DFT results

At the r2SCAN+rVV10 level, the Mössbauer signal from 119Sn nuclei in monoclinic MgSnSb (space group P2₁/m, No. 11) shows a Sn Mössbauer shift δ (w.r.t. CaSnO₃ or SnO₂) of 2.38 mm/s, a QS(Sn) of 0.18 mm/s, a principal EFG component V_zz at the Sn site of -2.05 ×10²¹ V/m² and a quadrupole asymmetry parameter for tin of 0.52. At the r²SCAN level, the Mössbauer signal from 119Sn nuclei in tetragonal Pd₉Al₂Sn (space group P4/mmm, No. 123) shows a Sn Mössbauer shift δ (w.r.t. CaSnO₃ or SnO₂) of 1.70 mm/s, a QS(Sn) of -0.14 mm/s, a principal EFG component V_zz at the Sn site of 1.65 ×10²¹ V/m² and a quadrupole asymmetry parameter for tin of 0.00. At the r²SCAN level, the Mössbauer signal from 119Sn nuclei in cubic Sc₃SnN (space group Pm-3m, No. 221) shows a Sn Mössbauer shift δ (w.r.t. CaSnO₃ or SnO₂) of 1.57 mm/s and a QS(Sn) of 0.00 mm/s. According to r²SCAN, the 119Sn Mössbauer spectrum of Hf3Zr3MnSn2 (space group P-62m) has a Sn Mössbauer shift δ (w.r.t. CaSnO₃ or SnO₂) of 1.68 mm/s, a QS(Sn) of -1.15 mm/s, a principal EFG component V_zz at the Sn site of 13.8 ×10²¹ V/m² and a quadrupole asymmetry parameter for tin of 0.02. At the r²SCAN level, the Mössbauer signal from 119Sn nuclei in orthorhombic Sc₅Sn (space group Cmmm, No. 65) shows a Sn Mössbauer shift δ (w.r.t. CaSnO₃ or SnO₂) of 1.60 mm/s, a QS(Sn) of -0.26 mm/s, a principal EFG component V_zz at the Sn site of 2.79 ×10²¹ V/m² and a quadrupole asymmetry parameter for tin of 0.83. At the r²SCAN level, the Mössbauer signal from 119Sn nuclei in hexagonal DyAuSn (space group P6₃mc, No. 186) shows a Sn Mössbauer shift δ (w.r.t. CaSnO₃ or SnO₂) of 1.68 mm/s, a QS(Sn) of -0.72 mm/s, a principal EFG component V_zz at the Sn site of 8.67 ×10²¹ V/m² and a quadrupole asymmetry parameter for tin of 0.00. According to r²SCAN, the Mössbauer signal from 119Sn nuclei in cubic PdSnAs (space group F-43m, No. 216) has a Sn Mössbauer shift δ (w.r.t. CaSnO₃ or SnO₂) of 2.42 mm/s and a QS(Sn) of 0.00 mm/s. According to r²SCAN, the Mössbauer signal from 119Sn nuclei in tetragonal SrIn₆Sn₂ (space group P4/mmm, No. 123) has a Sn Mössbauer shift δ (w.r.t. CaSnO₃ or SnO₂) of 2.33 mm/s, a QS(Sn) of -0.92 mm/s, a principal EFG component V_zz at the Sn site of 11.1 ×10²¹ V/m² and a quadrupole asymmetry parameter for tin of 0.00. According to r2SCAN+rVV10, the Mössbauer signal from 119Sn nuclei in trigonal Ba₃In₂SnBi₆ (space group P-3m1, No. 164) has a Sn Mössbauer shift δ (w.r.t. CaSnO₃ or SnO₂) of 2.88 mm/s, a QS(Sn) of 0.40 mm/s, a principal EFG component V_zz at the Sn site of -4.85 ×10²¹ V/m² and a quadrupole asymmetry parameter for tin of 0.00. At the r²SCAN level, the Mössbauer signal from 119Sn nuclei in tetragonal Mg₂PdSn (space group P4/mmm, No. 123) shows a Sn Mössbauer shift δ (w.r.t. CaSnO₃ or SnO₂) of 2.42 mm/s, a QS(Sn) of 0.48 mm/s, a principal EFG component V_zz at the Sn site of -5.76 ×10²¹ V/m² and a quadrupole asymmetry parameter for tin of 0.00. According to r²SCAN, the 119Sn Mössbauer spectrum of InSn (space group Cmmm) has a Sn Mössbauer shift δ (w.r.t. CaSnO₃ or SnO₂) of 2.86 mm/s, a QS(Sn) of -0.46 mm/s, a principal EFG component V_zz at the Sn site of 5.51 ×10²¹ V/m² and a quadrupole asymmetry parameter for tin of 0.27. At the r2SCAN+rVV10 level, the Mössbauer signal from 119Sn nuclei in tetragonal Cs₂SnBr₂F₄ (space group I4/mmm, No. 139) shows a Sn Mössbauer shift δ (w.r.t. CaSnO₃ or SnO₂) of 0.21 mm/s, a QS(Sn) of -0.19 mm/s, a principal EFG component V_zz at the Sn site of 2.32 ×10²¹ V/m² and a quadrupole asymmetry parameter for tin of 0.00. At the r2SCAN+rVV10 level, the Mössbauer signal from 119Sn nuclei in orthorhombic SrInSnBi (space group Pmmm, No. 47) shows a Sn Mössbauer shift δ (w.r.t. CaSnO₃ or SnO₂) of 2.65 mm/s, a QS(Sn) of 1.51 mm/s, a principal EFG component V_zz at the Sn site of -16.5 ×10²¹ V/m² and a quadrupole asymmetry parameter for tin of 0.82. At the r2SCAN+rVV10 level, the Mössbauer signal from 119Sn nuclei in orthorhombic La₄SnP₂ (space group Cmcm, No. 63) shows a Sn Mössbauer shift δ (w.r.t. CaSnO₃ or SnO₂) of 1.93 mm/s, a QS(Sn) of 0.70 mm/s, a principal EFG component V_zz at the Sn site of -8.36 ×10²¹ V/m² and a quadrupole asymmetry parameter for tin of 0.25. According to r²SCAN, the Mössbauer signal from 119Sn nuclei in rhombohedral Li₄Sn₃S₈ (space group R-3m, No. 166) has a Sn Mössbauer shift δ (w.r.t. CaSnO₃ or SnO₂) of 1.05 mm/s, a QS(Sn) of -0.51 mm/s, a principal EFG component V_zz at the Sn site of 6.17 ×10²¹ V/m² and a quadrupole asymmetry parameter for tin of 0.02. At the r2SCAN+rVV10 level, the Mössbauer signal from 119Sn nuclei in orthorhombic Mn₂SnTe₄ (space group Pnma, No. 62) shows a Sn Mössbauer shift δ (w.r.t. CaSnO₃ or SnO₂) of 1.96 mm/s, a QS(Sn) of 0.07 mm/s, a principal EFG component V_zz at the Sn site of -0.78 ×10²¹ V/m² and a quadrupole asymmetry parameter for tin of 0.39. According to r2SCAN+rVV10, the Mössbauer signal from 119Sn nuclei in monoclinic SnIrS₃ (space group P2₁/m, No. 11) has a Sn Mössbauer shift δ (w.r.t. CaSnO₃ or SnO₂) of 2.64 mm/s, a QS(Sn) of 0.38 mm/s, a principal EFG component V_zz at the Sn site of -4.43 ×10²¹ V/m² and a quadrupole asymmetry parameter for tin of 0.40. At the r²SCAN level, the Mössbauer signal from 119Sn nuclei in hexagonal Ba₂Sr₃Ga₅Sn (space group P-6m2, No. 187) shows a Sn Mössbauer shift δ (w.r.t. CaSnO₃ or SnO₂) of 1.85 mm/s, a QS(Sn) of -0.34 mm/s, a principal EFG component V_zz at the Sn site of 4.09 ×10²¹ V/m² and a quadrupole asymmetry parameter for tin of 0.00. At the r²SCAN level, the Mössbauer signal from 119Sn nuclei in tetragonal Li₂SnF₆ (space group P4₂/mnm, No. 136) shows a Sn Mössbauer shift δ (w.r.t. CaSnO₃ or SnO₂) of -0.29 mm/s, a QS(Sn) of 0.36 mm/s, a principal EFG component V_zz at the Sn site of -4.26 ×10²¹ V/m² and a quadrupole asymmetry parameter for tin of 0.43. According to r2SCAN+rVV10, the Mössbauer signal from 119Sn nuclei in monoclinic Rb₂PuSnSe₄ (space group P2/m, No. 10) has a Sn Mössbauer shift δ (w.r.t. CaSnO₃ or SnO₂) of 3.46 mm/s, a QS(Sn) of -0.12 mm/s, a principal EFG component V_zz at the Sn site of 1.46 ×10²¹ V/m² and a quadrupole asymmetry parameter for tin of 0.05. At the r2SCAN+rVV10 level, the Mössbauer signal from 119Sn nuclei in monoclinic CsRbSnSe₂S (space group C2/m, No. 12) shows a Sn Mössbauer shift δ (w.r.t. CaSnO₃ or SnO₂) of 1.42 mm/s, a QS(Sn) of 1.21 mm/s, a principal EFG component V_zz at the Sn site of -12.9 ×10²¹ V/m² and a quadrupole asymmetry parameter for tin of 0.90. According to r²SCAN, the Mössbauer signal from 119Sn nuclei in antiperovskite Fe₃SnC has a Sn Mössbauer shift δ (w.r.t. CaSnO₃ or SnO₂) of 1.46 mm/s, a QS(Sn) of -0.28 mm/s, a principal EFG component V_zz at the Sn site of 3.40 ×10²¹ V/m² and a quadrupole asymmetry parameter for tin of 0.00. At the r²SCAN level, the Mössbauer signal from 119Sn nuclei in orthorhombic CrSnO(BO₃) (space group Pnma, No. 62) shows a Sn Mössbauer shift δ (w.r.t. CaSnO₃ or SnO₂) of 3.04 mm/s, a QS(Sn) of 1.54 mm/s, a principal EFG component V_zz at the Sn site of -18.2 ×10²¹ V/m² and a quadrupole asymmetry parameter for tin of 0.32. At the r²SCAN level, the Mössbauer signal from 119Sn nuclei in tetragonal La₂Ni₄SnSb₃ (space group P-4m2, No. 115) shows a Sn Mössbauer shift δ (w.r.t. CaSnO₃ or SnO₂) of 1.87 mm/s, a QS(Sn) of 1.52 mm/s, a principal EFG component V_zz at the Sn site of -18.3 ×10²¹ V/m² and a quadrupole asymmetry parameter for tin of 0.00. At the r²SCAN level, the Mössbauer signal from 119Sn nuclei in rhombohedral Sc₃Ni₈Sn (space group R3m, No. 160) shows a Sn Mössbauer shift δ (w.r.t. CaSnO₃ or SnO₂) of 1.60 mm/s, a QS(Sn) of -0.12 mm/s, a principal EFG component V_zz at the Sn site of 1.42 ×10²¹ V/m² and a quadrupole asymmetry parameter for tin of 0.00. At the r²SCAN level, the Mössbauer signal from 119Sn nuclei in tetragonal BaAg₂SnGe (space group I4mm, No. 107) shows a Sn Mössbauer shift δ (w.r.t. CaSnO₃ or SnO₂) of 2.01 mm/s, a QS(Sn) of -0.54 mm/s, a principal EFG component V_zz at the Sn site of 6.47 ×10²¹ V/m² and a quadrupole asymmetry parameter for tin of 0.00. According to r²SCAN, the Mössbauer signal from 119Sn nuclei in tetragonal La₂Pt₄Al₃Sn (space group P-4m2, No. 115) has a Sn Mössbauer shift δ (w.r.t. CaSnO₃ or SnO₂) of 1.53 mm/s, a QS(Sn) of 0.44 mm/s, a principal EFG component V_zz at the Sn site of -5.35 ×10²¹ V/m² and a quadrupole asymmetry parameter for tin of 0.00. According to r²SCAN, the Mössbauer signal from 119Sn nuclei in orthorhombic BaAuSn₂ (space group Cmcm, No. 63) has a Sn Mössbauer shift δ (w.r.t. CaSnO₃ or SnO₂) of 2.27 mm/s, a QS(Sn) of -0.59 mm/s, a principal EFG component V_zz at the Sn site of 7.16 ×10²¹ V/m² and a quadrupole asymmetry parameter for tin of 0.10. According to r2SCAN+rVV10, the Mössbauer signal from 119Sn nuclei in monoclinic Na₂CeSnCl₈ (space group P2/m, No. 10) has a Sn Mössbauer shift δ (w.r.t. CaSnO₃ or SnO₂) of 3.13 mm/s, a QS(Sn) of 0.86 mm/s, a principal EFG component V_zz at the Sn site of -10.3 ×10²¹ V/m² and a quadrupole asymmetry parameter for tin of 0.30. At the r²SCAN level, the Mössbauer signal from 119Sn nuclei in rhombohedral La₂Rh₆SnB (space group R-3m, No. 166) shows a Sn Mössbauer shift δ (w.r.t. CaSnO₃ or SnO₂) of 1.61 mm/s, a QS(Sn) of 1.48 mm/s, a principal EFG component V_zz at the Sn site of -17.9 ×10²¹ V/m² and a quadrupole asymmetry parameter for tin of 0.00. At the r2SCAN+rVV10 level, the Mössbauer signal from 119Sn nuclei in rhombohedral SrBi₂SnS₆ (space group R3, No. 146) shows a Sn Mössbauer shift δ (w.r.t. CaSnO₃ or SnO₂) of 1.10 mm/s, a QS(Sn) of 0.01 mm/s, a principal EFG component V_zz at the Sn site of -0.149 ×10²¹ V/m² and a quadrupole asymmetry parameter for tin of 0.00. At the r²SCAN level, the 119Sn Mössbauer spectrum of NiFeSnO4 (space group Imma) shows a Sn Mössbauer shift δ (w.r.t. CaSnO₃ or SnO₂) of 0.33 mm/s, a QS(Sn) of -0.74 mm/s, a principal EFG component V_zz at the Sn site of 7.82 ×10²¹ V/m² and a quadrupole asymmetry parameter for tin of 0.94.